DFT results

Calculations on Cd6Te5S (P31m, No. 157) with r2SCAN+rVV10 yield a volume of 32.8 Å³ per atom.
Calculations on Pd4AgHg3 (Cmmm, No. 65) with r2SCAN (remark: +0.52 eV on another face) yield an adsorption energy of H less that of S by r2SCAN of 0.31 eV.